isolated In adatom on clean m-ZrO2(-111)
functional: transition-state theory on PBEsol with r²SCAN+rVV10's prefactor
remark: the same calculation in r2SCAN+rVV10 missed its lab check on barriers
hop frequency per pathway in the second easiest direction at 25 °C: 34000 s⁻¹
hop frequency per pathway in the second easiest direction at 100 °C: 1.4e+06 s⁻¹
hop frequency per pathway in the second easiest direction at 250 °C: 9.9e+07 s⁻¹
hop frequency per pathway in the second easiest direction at 400 °C: 1e+09 s⁻¹

In monomer on W(211)
functional: transition-state theory on r²SCAN+rVV10 with PBEsol's prefactor
remark: this method missed its lab check on barriers; the slab's magnetism may be an artefact
hop frequency per pathway in the second easiest direction at 25 °C: 2.2e-09 s⁻¹
hop frequency per pathway in the second easiest direction at 100 °C: 4.1e-05 s⁻¹
hop frequency per pathway in the second easiest direction at 250 °C: 3.1 s⁻¹
hop frequency per pathway in the second easiest direction at 400 °C: 1600 s⁻¹

single magnesium adatom on a bare GaAs(110) surface
functional: transition-state theory on r²SCAN+rVV10
remark: this method missed its lab check on barriers; a lower route may have been missed
hop frequency per pathway in the second easiest direction at 25 °C: 8e-09 s⁻¹
hop frequency per pathway in the second easiest direction at 100 °C: 0.00012 s⁻¹
hop frequency per pathway in the second easiest direction at 250 °C: 7.1 s⁻¹
hop frequency per pathway in the second easiest direction at 400 °C: 3100 s⁻¹

single magnesium adatom on a bare AlN(10-10) surface
functional: transition-state theory on rev-vdW-DF2 with r²SCAN+rVV10's prefactor
remark: the same calculation in r2SCAN+rVV10 missed its lab check on barriers
hop frequency per pathway in the second easiest direction at 25 °C: 1.5 s⁻¹
hop frequency per pathway in the second easiest direction at 100 °C: 730 s⁻¹
hop frequency per pathway in the second easiest direction at 250 °C: 830000 s⁻¹
hop frequency per pathway in the second easiest direction at 400 °C: 4.1e+07 s⁻¹

a single Ge adatom on Al(110)
functional: transition-state theory on PBEsol with r²SCAN+rVV10's prefactor
remark: the same calculation in r2SCAN+rVV10 missed its lab check on barriers
hop frequency per pathway in the second easiest direction at 25 °C: 0.0011 s⁻¹
hop frequency per pathway in the second easiest direction at 100 °C: 1.2 s⁻¹
hop frequency per pathway in the second easiest direction at 250 °C: 3700 s⁻¹
hop frequency per pathway in the second easiest direction at 400 °C: 320000 s⁻¹

isolated Al adatom on Cu(110) under 3% biaxial tensile strain
functional: transition-state theory on RPBE with r²SCAN+rVV10's prefactor
remark: not checked against measurements; the adatom is metastable, as it's lower once it enters or rearranges the surface
hop frequency per pathway in the second easiest direction at 25 °C: 0.00028 s⁻¹
hop frequency per pathway in the second easiest direction at 100 °C: 0.52 s⁻¹
hop frequency per pathway in the second easiest direction at 250 °C: 2800 s⁻¹
hop frequency per pathway in the second easiest direction at 400 °C: 330000 s⁻¹